Calculated properties

| Formula | Symmetry | System | Functional | VBM depth below vacuum [eV] |
|---|---|---|---|---|
| trigonal CsK2At3 | P-3m1, no. 164 | (10-10) surface plane, 4.5 Å film | HSE06 | 5.52 |